Relaxed structures from a DFT study of these cases:
- an O vacancy with added 2 F near the interface of Al2O3 on cation-terminated In0.5Ga0.5As(001)
- an O vacancy near the interface of Al2O3 on cation-terminated In0.5Ga0.5As(001)

They can include metastable forms and reference structures, such as a clean host or a free molecule. Learned potentials proposed many of the starting structures, and made any amorphous part.

A periodic cell (Al58As48F2Ga28H2In28O97), relaxed in r2SCAN:
263
Lattice="11.849 0 0 0 11.7451 0 0.4268 0.5867 31.418" pbc="T T T"
In 6.543 5.646 0.011
In 0.51 0.105 0.076
Ga 9.108 3.134 0.085
O 7.9 10.588 0.136
Ga 2.689 3.317 0.248
In 11.44 6.615 0.268
In 6.157 0.059 0.463
Ga 2.949 9.158 0.861
Ga 8.998 9.275 0.86
As 4.412 4.749 1.518
As 7.676 1.812 1.658
As 10.28 4.71 1.654
As 1.718 1.671 1.837
As 1.573 7.464 1.827
As 7.559 7.469 1.755
As 10.581 10.778 1.888
As 4.453 10.626 2.015
In 0.079 3.226 3.121
In 5.957 3.275 3.079
Ga 9.055 0.37 3.227
Ga 3.133 6.084 3.194
Ga 8.916 6.073 3.245
In 6.034 8.967 3.296
In 0.119 9.116 3.322
Ga 3.042 0.349 3.405
As 1.722 4.637 4.64
As 7.674 10.545 4.632
As 4.5 1.803 4.723
As 10.345 1.844 4.718
As 7.555 4.632 4.699
As 4.368 7.593 4.739
As 10.331 7.573 4.678
As 1.72 10.549 4.802
In 6.075 0.252 6.141
In 0.131 6.131 6.124
Ga 8.997 9.077 6.138
In 11.925 0.317 6.171
Ga 3.075 3.221 6.165
Ga 8.958 3.232 6.19
In 6.013 6.142 6.179
Ga 3.065 9.084 6.237
As 1.708 1.76 7.638
As 4.42 4.677 7.65
As 10.361 4.69 7.625
As 7.622 7.634 7.627
As 4.458 10.563 7.645
As 10.344 10.55 7.62
As 7.63 1.734 7.652
As 1.688 7.603 7.652
Ga 3.072 0.283 9.095
Ga 8.998 0.264 9.106
In 6.03 3.214 9.114
In 11.945 3.216 9.114
Ga 3.063 6.141 9.102
Ga 9.005 6.165 9.081
In 6.031 9.089 9.127
In 11.932 9.086 9.101
As 4.431 1.747 10.575
As 10.365 1.723 10.585
As 1.685 4.711 10.574
As 7.645 4.705 10.559
As 4.438 7.582 10.574
As 10.363 7.599 10.585
As 1.682 10.566 10.555
As 7.637 10.553 10.587
In 6.075 0.324 12.047
Ga 3.053 3.235 12
Ga 9.01 3.233 12.019
Ga 3.029 9.052 11.973
Ga 8.987 9.056 12.035
In 11.954 0.262 12.088
In 6.068 6.158 12.076
In 11.964 6.159 12.098
As 4.424 10.512 13.363
As 1.679 1.831 13.491
As 7.657 1.826 13.522
As 10.38 4.648 13.546
As 4.44 4.663 13.485
As 10.325 10.501 13.516
As 7.676 7.606 13.576
As 1.694 7.664 13.563
Ga 3.089 12.015 14.745
Ga 9.006 0.295 14.935
Ga 3.091 6.132 14.931
In 6.027 9.165 14.908
In 6 3.231 15.028
In 11.952 3.233 15.113
Ga 9.033 6.073 15.052
In 11.825 9.01 15.075
As 1.636 10.707 16.216
As 4.508 1.499 16.317
As 4.562 7.561 16.378
As 7.442 10.808 16.375
As 10.401 1.601 16.509
As 1.797 4.732 16.478
As 7.674 4.586 16.554
As 10.392 7.431 16.671
Ga 2.952 9.049 17.387
Ga 8.768 9.11 17.426
Ga 3.08 2.924 17.628
In 6.464 6.489 17.878
In 0.459 0.497 18.027
Ga 8.903 2.838 18.009
O 1.581 7.997 18.141
In 6.017 0.524 18.342
In 0.532 6.192 18.309
O 7.459 8.309 18.505
O 1.61 2.175 18.556
F 9.613 10.527 18.586
O 7.86 1.513 18.92
O 4.374 3.294 18.925
H 9.658 3.714 19.041
O 2.858 10.036 19.06
O 3.354 5.905 19.51
O 4.174 0.783 19.571
Al 1.466 8.987 19.577
F 5.044 8.045 19.691
O 5.722 10.532 19.745
O 0.716 4.63 19.753
Al 4.608 4.78 19.776
O 6.151 5.677 19.813
Al 6.488 8.978 19.822
O 11.675 9.396 19.91
O 11.834 11.843 20.014
Al 1.156 2.971 20.061
Al 10.419 10.702 20.147
Al 3.968 10.888 20.156
O 11.765 6.945 20.414
Al 4.341 2.245 20.607
Al 8.041 1.471 20.738
O 11.477 2.546 20.837
O 6.271 2.169 20.89
O 2.302 8.276 20.945
Al 3.134 6.771 20.963
O 9.625 0.474 21.058
O 2.596 2.933 21.094
O 9.533 9.466 21.12
Al 0.45 5.521 21.237
O 7.089 8.147 21.263
Al 11.027 8.335 21.28
O 4.755 3.991 21.389
Al 6.146 6.622 21.374
O 8.579 3.084 21.505
Al 11.485 0.906 21.665
O 3.155 10.609 21.784
Al 6.719 3.668 21.903
O 7.4 11.957 21.938
Al 10.304 3.31 21.962
O 2.11 5.654 21.979
O 4.523 6.811 22.036
O 4.317 1.136 22.179
O 10.957 4.936 22.247
O 1.287 0.949 22.432
Al 3.067 4.091 22.438
O 6.93 5.402 22.388
O 9.919 7.428 22.438
Al 8.492 8.551 22.387
O 0.346 9.005 22.534
Al 2.163 9.208 22.452
Al 6.005 1.072 22.608
Al 9.013 11.52 22.777
Al 2.878 12.061 22.867
O 10.897 11.403 22.95
O 11.029 2.304 23.248
O 6.535 2.679 23.356
Al 10.281 6.081 23.499
O 1.619 3.755 23.623
O 2.917 8.101 23.634
O 8.628 9.946 23.561
O 4.161 4.714 23.726
Al 1.092 2.071 23.825
Al 3.831 6.54 23.813
O 7.664 7.69 23.81
Al 11.832 10.211 23.792
O 8.883 1.152 23.958
O 1.823 10.342 24.044
Al 7.263 6.007 24.056
O 8.966 5.195 24.245
O 2.835 1.278 24.39
O 11.78 6.38 24.432
O 6.205 12.192 24.382
Al 7.366 1.766 24.592
Al 1.2 5.124 24.73
O 5.338 6.814 24.698
Al 10.338 1.695 24.921
Al 8.244 8.944 25.03
Al 2.445 8.992 25.086
O 12.117 1.456 25.246
Al 5.073 4.588 25.238
O 11.056 9.573 25.228
O 6.822 4.774 25.254
O 2.648 5.959 25.252
O 6.409 9.549 25.356
O 9.533 7.568 25.523
Al 8.559 4.149 25.705
Al 11.448 7.779 25.696
O 10.271 3.37 25.789
Al 3.736 1.438 25.906
Al 5.447 8.164 25.855
Al 6.125 11.216 25.864
O 7.872 2.516 26.049
O 4.677 2.988 25.986
O 1.285 8.332 26.208
O 3.776 8.755 26.2
O 9.786 0.508 26.29
O 1.064 4.307 26.312
O 8.631 9.704 26.647
O 4.615 11.781 26.558
Al 10.322 10.513 26.689
Al 0.778 1.049 26.849
O 4.559 5.343 26.882
Al 2.652 5.105 27.015
O 11.178 6.573 27.046
Al 9.414 6.657 27.032
O 2.432 1.479 27.14
Al 11.45 3.669 27.1
O 6.598 7.475 27.061
O 12.137 11.174 27.061
O 8.746 5.056 27.247
O 6.989 12.051 27.215
Al 8.491 1.293 27.379
Al 2.641 8.093 27.584
Al 4.888 3.656 27.747
O 11.586 2.069 27.88
O 1.951 6.454 27.978
Al 7.657 8.85 27.995
Al 5.624 6.335 28.106
O 3.134 3.807 28.212
O 10.847 9.457 28.201
Al 12.141 6.21 28.446
O 8.891 7.478 28.436
O 4.198 7.554 28.4
O 6.073 9.717 28.407
Al 5.449 12.091 28.363
O 4.948 2.085 28.485
O 8.784 2.684 28.53
O 6.285 4.625 28.477
Al 0.402 10.4 28.61
Al 8.029 4.24 28.717
O 11.779 4.499 28.694
O 1.998 9.516 28.685
Al 3.116 1.948 28.773
O 9.274 12.071 28.842
Al 10.632 1.379 29.247
O 3.741 11.897 29.16
Al 10.008 8.481 29.445
Al 5.227 8.568 29.413
O 8.455 9.514 29.487
O 6.223 7.122 29.729
O 11.459 7.194 29.672
O 11.804 11.751 29.725
Al 3.054 10.464 29.767
Al 8.109 11.166 29.793
O 6.544 12.014 29.841
O 1.747 2.128 29.926
Al 0.666 3.537 30.027
O 8.348 4.765 30.433
O 10.919 2.67 30.568
O 4.217 9.373 30.582
H 4.15 3.253 30.693
O 1.515 4.651 31.075
O 10.461 8.812 31.171
O 2.168 10.762 31.256

A periodic cell (Al58As48F2Ga28H2In28O97, charge -2), relaxed in r2SCAN:
263
Lattice="11.849 0 0 0 11.7451 0 0.4268 0.5867 31.418" pbc="T T T"
In 6.546 5.608 0.026
In 0.503 0.087 0.11
Ga 9.095 3.086 0.063
O 7.908 10.607 0.108
Ga 2.685 3.283 0.256
In 11.439 6.585 0.293
In 6.148 0.057 0.422
Ga 8.98 9.27 0.837
Ga 2.94 9.169 0.891
As 4.393 4.736 1.523
As 10.253 4.68 1.649
As 7.654 1.8 1.656
As 1.559 7.469 1.844
As 7.542 7.467 1.75
As 1.698 1.668 1.859
As 10.553 10.764 1.898
As 4.456 10.642 2.018
In 0.053 3.222 3.143
In 5.936 3.266 3.092
Ga 9.029 0.362 3.239
Ga 3.113 6.081 3.208
Ga 8.896 6.069 3.247
In 6.019 8.966 3.307
In 0.09 9.108 3.345
Ga 3.03 0.346 3.421
As 7.646 10.547 4.648
As 4.475 1.805 4.741
As 10.314 1.84 4.728
As 1.693 4.643 4.653
As 7.529 4.636 4.703
As 4.342 7.597 4.743
As 10.301 7.565 4.692
As 1.697 10.552 4.809
In 6.045 0.253 6.174
In 11.899 0.319 6.193
Ga 3.046 3.227 6.187
Ga 8.928 3.234 6.209
In 0.1 6.131 6.159
In 5.984 6.144 6.198
Ga 8.964 9.076 6.162
Ga 3.033 9.087 6.257
As 10.321 4.691 7.645
As 7.581 7.64 7.643
As 10.308 10.558 7.628
As 7.596 1.746 7.67
As 1.673 1.772 7.652
As 4.385 4.687 7.664
As 1.648 7.62 7.672
As 4.42 10.567 7.664
Ga 3.032 0.294 9.128
Ga 8.963 0.272 9.138
In 5.995 3.229 9.148
Ga 3.025 6.156 9.129
Ga 8.96 6.17 9.117
In 11.883 9.102 9.141
In 11.906 3.219 9.152
In 5.99 9.094 9.165
As 10.322 1.731 10.611
As 4.396 1.759 10.591
As 1.637 4.736 10.585
As 7.597 4.721 10.595
As 4.391 7.594 10.599
As 10.301 7.62 10.604
As 1.624 10.595 10.578
As 7.602 10.559 10.604
Ga 3.017 3.264 12.019
Ga 2.961 9.067 12.004
In 6.046 0.333 12.079
Ga 8.967 3.241 12.074
In 6.027 6.187 12.138
In 11.911 6.19 12.127
Ga 8.919 9.057 12.105
In 11.896 0.278 12.158
As 4.368 10.536 13.353
As 1.632 1.885 13.5
As 4.378 4.692 13.508
As 7.626 1.81 13.555
As 10.313 4.705 13.563
As 1.617 7.697 13.585
As 10.275 10.494 13.563
As 7.606 7.63 13.655
Ga 3.042 0.303 14.743
Ga 8.983 0.286 15.031
In 5.984 3.27 15.034
Ga 3.029 6.185 14.971
In 5.883 9.17 14.977
In 11.935 3.345 15.126
Ga 8.968 6.06 15.174
In 11.747 9.017 15.186
As 1.64 10.701 16.189
As 4.466 1.545 16.283
As 7.392 10.736 16.418
As 10.44 1.678 16.463
As 4.455 7.547 16.468
As 7.517 4.649 16.613
As 1.719 4.856 16.556
As 10.262 7.506 16.772
Ga 2.869 9.043 17.493
Ga 3.04 2.988 17.572
Ga 8.263 8.842 17.705
Ga 8.874 2.923 17.872
In 0.446 0.441 17.999
In 6.571 6.836 18.006
In 6.003 0.487 18.273
O 1.347 8.29 18.28
F 10.373 11.046 18.312
In 0.401 6.411 18.396
O 1.596 2.178 18.492
O 7.905 1.505 18.773
O 4.33 3.369 18.882
H 9.652 3.735 18.951
O 2.913 10.098 19.059
O 8.332 9.863 19.33
O 4.145 0.837 19.501
O 3.37 6.003 19.505
O 0.688 4.605 19.744
Al 4.64 4.866 19.711
Al 1.243 9.497 19.66
O 6.214 5.669 19.775
F 5.366 7.97 19.845
O 11.309 9.288 19.948
Al 9.938 10.432 19.907
O 5.675 10.622 19.874
Al 1.19 2.958 20.002
O 0.718 11.407 20.021
Al 3.955 10.954 20.17
Al 8.215 1.445 20.541
Al 4.343 2.29 20.504
O 11.72 6.919 20.529
Al 7.102 9.968 20.604
O 6.416 2.068 20.816
O 11.592 2.276 20.78
O 9.784 12.07 20.817
Al 3.085 6.939 20.903
O 2.179 8.438 20.908
O 2.623 2.962 21.059
Al 0.496 5.487 21.226
Al 6.09 6.907 21.171
O 4.844 3.952 21.296
Al 11.736 0.542 21.397
O 8.742 2.965 21.38
Al 11.008 8.319 21.413
O 7.131 8.402 21.494
O 9.494 9.632 21.562
O 7.459 11.586 21.672
Al 6.704 3.714 21.774
Al 10.437 3.14 21.887
O 3.211 10.642 21.858
O 2.147 5.703 21.954
O 4.49 6.905 21.996
O 4.408 1.173 22.085
O 11.01 4.818 22.182
O 6.922 5.494 22.254
O 1.35 0.928 22.413
Al 6.122 1.023 22.394
Al 3.078 4.113 22.39
O 9.892 7.35 22.504
Al 2.168 9.251 22.488
O 0.341 8.987 22.61
Al 8.503 8.489 22.654
Al 9.203 11.245 22.68
Al 2.979 12.16 22.818
O 11.031 11.396 22.91
O 6.678 2.627 23.191
O 11.076 2.413 23.347
Al 10.331 5.919 23.427
O 1.641 3.743 23.577
O 4.183 4.734 23.643
O 2.885 8.085 23.646
Al 3.816 6.545 23.704
O 8.963 1.002 23.771
Al 1.037 2.062 23.763
O 8.638 9.908 23.804
Al 7.327 5.905 23.941
Al 11.867 10.204 23.866
O 7.634 7.615 23.987
O 1.812 10.298 24.137
O 8.988 5.107 24.197
O 6.294 12.119 24.205
O 2.883 1.323 24.342
Al 7.478 1.678 24.402
O 11.755 6.298 24.441
Al 1.203 5.06 24.721
O 5.215 6.761 24.761
Al 10.351 1.642 24.859
Al 2.414 8.929 25.122
O 12.134 1.361 25.211
Al 5.03 4.749 25.224
O 6.806 4.762 25.194
Al 8.199 8.886 25.194
O 2.648 5.88 25.256
O 11.054 9.54 25.273
O 6.365 9.523 25.409
O 9.519 7.557 25.632
Al 8.54 4.096 25.675
Al 11.41 7.717 25.718
O 10.253 3.314 25.827
Al 6.128 11.236 25.751
Al 3.74 1.505 25.86
O 7.899 2.426 25.886
Al 5.406 8.125 25.877
O 4.624 3.088 25.958
O 1.255 8.256 26.244
O 9.769 12.203 26.232
O 1.057 4.243 26.307
O 3.74 8.716 26.254
O 4.639 11.835 26.456
Al 10.302 10.475 26.709
Al 0.787 1 26.817
O 8.605 9.673 26.765
O 4.53 5.378 26.939
Al 2.631 5.069 27.006
O 2.434 1.459 27.106
Al 11.447 3.616 27.097
O 11.159 6.486 27.072
Al 9.394 6.599 27.09
O 6.558 7.468 27.11
O 12.115 11.145 27.102
O 8.679 5.015 27.229
O 6.985 12.013 27.157
Al 8.478 1.264 27.303
Al 2.622 8.049 27.623
Al 4.86 3.666 27.724
O 11.591 2.008 27.873
O 1.94 6.403 28.003
Al 7.633 8.803 28.076
O 3.109 3.778 28.219
Al 5.581 6.334 28.157
O 10.85 9.396 28.224
Al 5.464 12.085 28.3
O 4.939 2.072 28.429
O 8.618 2.64 28.458
O 6.231 4.625 28.516
Al 12.131 6.153 28.467
O 8.871 7.414 28.506
O 4.165 7.548 28.482
O 6.08 9.703 28.493
Al 0.4 10.341 28.629
Al 3.113 1.918 28.737
Al 7.963 4.209 28.702
O 11.771 4.439 28.7
O 1.994 9.48 28.722
O 9.295 12.043 28.796
O 3.757 11.86 29.104
Al 10.69 1.272 29.241
Al 10.008 8.435 29.474
Al 5.213 8.557 29.47
O 8.471 9.485 29.541
O 11.453 7.138 29.697
O 6.216 7.115 29.77
Al 3.062 10.456 29.774
Al 8.113 11.156 29.76
O 11.812 11.674 29.765
O 6.559 12.03 29.796
O 1.747 2.068 29.913
Al 0.667 3.478 30.017
O 8.334 4.72 30.42
O 10.905 2.604 30.541
O 4.21 9.377 30.627
H 4.148 3.203 30.711
O 1.506 4.594 31.071
O 10.474 8.784 31.193
O 2.189 10.782 31.265

A periodic cell (Al58As48F2Ga28H2In28O97), relaxed in HSE06:
263
Lattice="11.849 0 0 0 11.7451 0 0.4268 0.5867 31.418" pbc="T T T"
In 6.522 5.614 0.043
In 0.506 0.076 0.116
Ga 9.075 3.099 0.067
O 7.886 10.592 0.11
Ga 2.671 3.287 0.235
In 11.424 6.604 0.306
In 6.15 0.052 0.434
Ga 8.973 9.269 0.837
Ga 2.943 9.169 0.877
As 4.391 4.73 1.524
As 10.253 4.69 1.649
As 7.644 1.806 1.659
As 1.694 1.679 1.846
As 1.551 7.483 1.846
As 7.536 7.469 1.756
As 10.552 10.77 1.893
As 4.457 10.643 2.017
In 0.061 3.239 3.132
In 5.943 3.279 3.093
Ga 9.036 0.384 3.233
Ga 3.118 6.097 3.198
Ga 8.905 6.085 3.248
In 6.028 8.983 3.304
In 0.098 9.131 3.343
Ga 3.038 0.367 3.409
As 1.695 4.663 4.645
As 7.65 10.573 4.643
As 4.483 1.827 4.737
As 10.328 1.866 4.719
As 7.532 4.658 4.699
As 4.353 7.618 4.735
As 10.312 7.593 4.69
As 1.699 10.58 4.802
In 0.117 6.165 6.138
In 6.061 0.287 6.159
In 11.914 0.355 6.176
Ga 3.057 3.258 6.177
Ga 8.947 3.272 6.193
In 5.999 6.178 6.18
Ga 3.05 9.119 6.238
Ga 8.981 9.115 6.152
As 1.68 1.807 7.646
As 10.341 4.737 7.635
As 7.591 7.68 7.629
As 10.331 10.604 7.624
As 7.612 1.788 7.654
As 4.405 4.728 7.652
As 1.663 7.652 7.655
As 4.437 10.604 7.651
Ga 3.053 0.336 9.106
Ga 8.987 0.333 9.114
In 6.027 3.282 9.115
In 11.928 3.27 9.126
Ga 3.049 6.201 9.109
Ga 8.985 6.231 9.092
In 6.009 9.137 9.136
In 11.921 9.151 9.107
As 4.43 1.813 10.559
As 10.348 1.797 10.605
As 1.658 4.781 10.572
As 7.612 4.788 10.575
As 4.414 7.648 10.592
As 10.335 7.69 10.584
As 1.656 10.629 10.572
As 7.61 10.624 10.572
In 6.056 0.387 12.039
Ga 3.055 3.309 11.978
Ga 8.993 3.332 12.035
Ga 3.007 9.123 12.004
Ga 8.962 9.162 12.043
In 11.929 0.329 12.112
In 6.047 6.246 12.109
In 11.946 6.258 12.08
As 4.415 10.596 13.379
As 1.71 1.886 13.455
As 7.629 1.895 13.502
As 4.41 4.743 13.494
As 10.356 4.792 13.54
As 1.639 7.753 13.585
As 7.627 7.751 13.589
As 10.287 10.594 13.552
Ga 3.095 0.345 14.79
Ga 3.046 6.218 14.94
Ga 8.994 0.436 14.977
In 5.938 3.241 14.999
In 12.018 3.364 14.984
In 6.017 9.316 14.974
Ga 9.014 6.263 15.05
In 11.776 9.107 15.126
As 1.584 10.817 16.241
As 4.523 1.538 16.386
As 10.501 1.798 16.382
As 7.614 4.711 16.398
As 4.46 7.719 16.378
As 1.768 4.8 16.491
As 7.405 10.976 16.452
As 10.28 7.621 16.742
Ga 2.787 9.118 17.447
Ga 3.043 2.968 17.622
In 6.308 6.492 17.719
Ga 8.768 9.468 17.718
Ga 9.105 3.229 17.76
In 0.347 0.581 18.039
F 10.388 10.719 18.069
In 0.327 6.22 18.227
O 1.5 7.963 18.206
F 7.458 8.109 18.296
In 6.084 0.585 18.518
O 1.611 2.226 18.622
O 8.148 1.936 18.678
H 9.946 4.201 18.672
O 4.347 3.332 18.917
O 2.691 10.02 19.136
O 8.454 10.262 19.417
O 4.092 0.767 19.558
O 3.496 5.892 19.608
Al 1.311 8.903 19.665
O 0.755 4.739 19.791
Al 4.794 4.787 19.776
O 6.157 5.965 19.751
O 5.566 10.358 19.854
O 11.522 9.405 19.975
Al 10.209 10.696 19.982
O 11.66 11.867 19.995
Al 1.215 3.078 20.09
Al 3.882 10.858 20.15
Al 8.323 1.71 20.395
O 11.774 7.067 20.492
O 6.577 1.376 20.591
Al 4.367 2.238 20.552
Al 7.119 9.981 20.589
O 11.534 2.59 20.847
Al 3.149 6.78 20.997
O 2.318 8.292 20.996
O 9.51 0.574 21.106
O 2.735 3.099 21.14
O 5.383 3.727 21.082
O 8.658 3.258 21.329
Al 0.439 5.63 21.253
Al 6.261 6.797 21.341
O 7.192 8.319 21.335
Al 11.007 8.43 21.416
O 9.617 9.684 21.523
Al 11.47 0.883 21.623
O 3.12 10.662 21.83
Al 6.953 3.767 21.913
Al 10.375 3.354 21.954
O 4.601 6.903 21.992
O 7.296 11.098 21.989
O 4.447 1.156 22.096
O 2.092 5.719 22.054
Al 6.174 0.756 22.339
O 1.315 1.037 22.345
O 10.987 4.978 22.272
O 7.003 5.504 22.35
O 9.899 7.415 22.49
Al 2.178 9.247 22.513
Al 2.834 4.128 22.586
Al 8.516 8.543 22.606
O 0.376 8.994 22.615
Al 9.111 11.252 22.716
Al 2.947 0.46 22.762
O 6.763 2.432 23.015
O 10.989 11.425 22.973
O 10.986 2.317 23.251
O 4.184 4.706 23.546
Al 10.275 6.075 23.547
O 1.483 3.751 23.678
Al 3.835 6.547 23.733
O 2.945 8.098 23.662
O 8.898 0.952 23.847
Al 1.019 2.028 23.812
O 8.755 9.852 23.823
O 7.613 7.656 23.927
Al 11.85 10.206 23.867
Al 7.278 5.964 24.067
O 1.81 10.296 24.142
O 8.958 5.147 24.244
O 2.816 1.346 24.311
O 6.207 12.105 24.262
Al 7.403 1.628 24.418
O 11.754 6.377 24.494
O 5.278 6.714 24.74
Al 1.137 5.122 24.802
Al 10.28 1.596 24.881
Al 2.435 8.947 25.133
O 12.071 1.368 25.217
Al 4.985 4.696 25.21
O 6.764 4.675 25.155
O 2.682 5.829 25.213
Al 8.216 8.882 25.183
O 11.079 9.537 25.3
O 6.378 9.503 25.413
O 9.515 7.519 25.587
Al 8.53 4.068 25.69
O 10.247 3.308 25.796
Al 11.426 7.764 25.772
Al 6.089 11.205 25.787
Al 3.703 1.474 25.852
O 7.88 2.409 25.869
O 4.574 3.065 25.928
Al 5.425 8.107 25.89
O 3.763 8.687 26.244
O 1.29 8.256 26.251
O 9.752 12.191 26.271
O 1.022 4.29 26.353
O 4.592 11.812 26.462
Al 10.3 10.471 26.729
Al 0.744 1.009 26.829
O 8.619 9.645 26.759
O 4.52 5.36 26.916
Al 2.629 5.059 27.036
O 2.396 1.465 27.087
Al 11.406 3.62 27.116
O 11.153 6.53 27.097
Al 9.39 6.603 27.084
O 6.573 7.425 27.092
O 12.105 11.15 27.109
O 8.67 5.019 27.217
O 6.952 12.005 27.168
Al 8.45 1.252 27.325
Al 2.63 8.047 27.631
Al 4.847 3.655 27.712
O 11.556 2.016 27.877
O 1.936 6.404 27.998
Al 7.643 8.792 28.077
O 3.105 3.77 28.209
Al 5.582 6.319 28.156
O 10.857 9.396 28.224
Al 5.445 12.096 28.318
O 4.917 2.068 28.408
O 8.588 2.654 28.426
O 6.216 4.614 28.492
Al 12.128 6.155 28.486
O 8.875 7.416 28.499
O 4.17 7.528 28.468
O 6.086 9.662 28.475
Al 0.403 10.346 28.635
Al 3.089 1.915 28.728
Al 7.945 4.215 28.707
O 11.736 4.447 28.708
O 2 9.486 28.709
O 9.265 12.064 28.824
O 3.741 11.867 29.095
Al 10.679 1.267 29.259
Al 10.013 8.436 29.475
Al 5.214 8.538 29.465
O 8.477 9.488 29.527
O 11.466 7.151 29.71
O 6.208 7.094 29.766
Al 3.065 10.457 29.766
Al 8.091 11.149 29.768
O 11.806 11.675 29.766
O 6.534 12.017 29.808
O 1.721 2.07 29.895
Al 0.638 3.474 30.023
O 8.304 4.721 30.422
O 10.876 2.611 30.538
O 4.208 9.371 30.608
H 4.138 3.217 30.681
O 1.493 4.591 31.053
O 10.463 8.784 31.193
O 2.196 10.786 31.253
